NbIrSi [F-43m] by DFT (r2SCAN) (remark: doubtful) → hole mass (harmonic mean over directions) 0.675 m_e
CaAg5 [F-43m] by hybrid DFT (HSE06) → density of states within about 0.4 eV of the Fermi level 0.346 states/eV per atom, highest zone-centre vibration of the computed cell 223.2 cm⁻¹
RbBa2TaO5 [Immm], cell parameters taken from RbSr2TaO5 by DFT-PBEsol → lowest optical phonon at the zone centre (negative if imaginary) 75.32 cm⁻¹, mean electronic relative permittivity 4.363, long-wavelength refractive index (mean over directions) 2.089
ZrMn2As2 [I4/mmm] by hybrid DFT (HSE06) → lowest optical phonon at the zone centre (negative if imaginary) 102.9 cm⁻¹
Cu5NiSn2 [I4/mmm] by DFT-PBEsol → bulk modulus 142 GPa
K2PdF3Cl [Amm2] by DFT-PBEsol → static dielectric constant 5.6
MgCu2SnOSe3 [Cm] by DFT (r2SCAN) → formation energy -0.75 eV per atom
SnGe2N4 [Imma], +1.5% biaxial strain in (010), no Poisson relaxation by hybrid DFT (HSE06) → theoretical smallest direct gap 1.823 eV
RhCu [P4/nmm] by DFT (r2SCAN) → volume 12.7 Å³ per atom
ZrTiSe2Te2 [P3m1], -1% uniaxial strain along [11-20] by OFR2 → theoretical band gap 0.00 eV
In4P2AsSb [P-42m] by TASK → hole mass (harmonic mean over directions) 0.124 m_e
CsKS [R-3m] by DFT-PBEsol → density 3.001 g/cm³, mean distance to the nearest neighbour 3.200 Å, lattice constant a 5.373 Å, mean distance from the K site to its 4 nearest neighbours 3.229 Å